Calculated properties

compound	system	method	remark	Ba solution energy with rock-salt BaO as the Ba source and monoclinic HfO$_2$ as the sink [eV per Ba]
substrate-free Hf$_{0.5}$Zr$_{0.5}$O$_2$ film with a thickness of 6 cation layers, cut parallel to the (001) plane of the polar Pca21 crystal	P ∥ c, Hf/Zr layer-ordered, 1×2 supercell, passivated by 2 OH⁻ on the +P face and 2 H⁺ on the −P face, 1 Ba_Hf + 1 V_O per 53 Å², dopants in the central layers	LDA on r2SCAN+rVV10 geometries	not checked against measurements; includes a rearrangement of a face	0.268